Computed values

[rev-vdW-DF2] scission of surface-bound RuCl₂(CO)₃ into surface-bound RuCl₂(CO)₂ and CO on Ru(0001) (remark: it probably has a faster way to split; further bonds break past the saddle): transition-state Ru–C bond length for the bond being broken = 3.13 angstrom, rigid-slab imaginary frequency at the first-order saddle point, given as a positive number = 44 cm^-1, net adsorbate charge at the transition state from Bader analysis = -1.13 e, zero-point energy correction to the forward activation energy = -0.01 eV